At the DFT-HSE06 level, an N vacancy near the interface of SiO2 on the polar faces of Al0.25Ga0.75N (0.7 Å into the Al0.25Ga0.75N from interface 2, the N face, (000-1), of Al0.25Ga0.75N against SiO2, at a site bonded to 1 Al + 2 Ga + 1 Si) (remark: one site in one model; a metastable level; the defect moves or rebonds away from this site; includes a wider rearrangement of the stack; its rebonding leaves an atom further out short of a bond; this method missed its lab check; includes rebonding) shows a vertical level above valence band of Al0.25Ga0.75N (charge +2 to +3) of 0.40 eV, a relaxation energy after the vertical transition (charge +2 to +3) of 1.69 eV and a mass-weighted displacement ΔQ between the charge states (+3/+2) of 6.8 amu^½ Å.